First-principles data

InGaZnO₄ in the amorphous phase, O atom (bonded to 2 Ga and 1 Zn; 3.68 Å from the defect) at an O vacancy (charge 0; the missing O was bonded to 2 In, 1 Ga and 1 Zn; nearest metals In at 1.8 Å, Zn at 1.9 Å, Ga at 2.2 Å, In at 2.7 Å and Zn at 3.2 Å); HSE06 on r2SCAN geometries (remark: such values missed their lab check; a learned potential made the glass); quadrupole coupling C_Q of ¹⁷O 5.63 MHz